monoclinic CsHgSiTe3 (C2/m) by PBEsol => calculated density 5.69 g/cc
tetragonal Hg2GeSe4 (I-42m) by r2SCAN+rVV10 => calculated density 6.73 g/cc, E_hull (compound itself excluded from the hull) 20 meV per atom, cohesion energy 2.60 eV per atom [measured: Hg2GeSe4 (low-temperature tetragonal, I-4): density 7.231 g/cm³ (calculated from lattice parameters, X-ray)]
PbPtI6 (P312) by optB86b-vdW => calculated density 5.88 g/cc, E_hull (compound itself excluded from the hull) 51 meV per atom
tetragonal LaPaN2Se (I4mm) by r2SCAN+rVV10 => calculated density 8.20 g/cc, E_hull (compound itself excluded from the hull) 16 meV per atom, cohesion energy 6.75 eV per atom
orthorhombic cesium hafnium sulfide Cs2HfS3 (Cmcm) by r2SCAN+rVV10 => calculated density 4.57 g/cc, E_hull (compound itself excluded from the hull) -85 meV per atom, cohesion energy 4.70 eV per atom
trigonal strontium magnesium nitride SrMg2N2 (P-3m1) by r2SCAN+rVV10 => calculated density 3.83 g/cc, E_hull (compound itself excluded from the hull) -42 meV per atom, cohesion energy 3.96 eV per atom
Th2PaPt4 (P-1) by r²SCAN => calculated density 15.84 g/cc, E_hull (compound itself excluded from the hull) 37 meV per atom, cohesion energy 7.06 eV per atom, DOS at the Fermi level 0.77 per eV per atom
tetragonal silver platinum bromide Ag2PtBr6 (I4/m) by r2SCAN+rVV10 => calculated density 6.14 g/cc, cohesion energy 2.72 eV per atom
CrB-type ScSi by r²SCAN => calculated density 3.36 g/cc, E_hull (compound itself excluded from the hull) -78 meV per atom, cohesion energy 5.21 eV per atom, DOS at the Fermi level 0.49 per eV per atom [measured: density 3.36 g/cm³ (CrB type)]
tetragonal potassium ruthenium arsenide KRuAs (P4/nmm) by r2SCAN+rVV10 => calculated density 4.23 g/cc, E_hull (compound itself excluded from the hull) 6 meV per atom, cohesion energy 4.00 eV per atom, DOS at the Fermi level 0.40 per eV per atom
P2TeO7 (P21/c) by r2SCAN+rVV10 => calculated density 3.70 g/cc, E_hull (compound itself excluded from the hull) 23 meV per atom, cohesion energy 4.88 eV per atom
tetragonal tin selenide SnSe2 (I-42d) by r2SCAN+rVV10 => calculated density 5.03 g/cc, cohesion energy 3.33 eV per atom [measured: SnSe2 (P-3m1): cohesive energy 3.03 eV per atom (heats of formation); SnSe2 (trigonal, P-3m1): density 6.01 g/cm³]
tetragonal Li2CaSiO4 (I-42m) by r²SCAN => calculated density 2.97 g/cc, E_hull (compound itself excluded from the hull) -19 meV per atom, cohesion energy 5.57 eV per atom
orthorhombic MoI2F6 (Fmm2) by optB86b-vdW => calculated density 4.10 g/cc, E_hull (compound itself excluded from the hull) 18 meV per atom, DOS at the Fermi level 0.40 per eV per atom
LiV2F6 (P42/mnm) by r2SCAN+U => calculated density 3.66 g/cc, E_hull (compound itself excluded from the hull) -15 meV per atom, DOS at the Fermi level 0.25 per eV per atom
rhombohedral sodium tin bromide NaSnBr3 (R3c) by r2SCAN+rVV10 => calculated density 3.91 g/cc, cohesion energy 3.00 eV per atom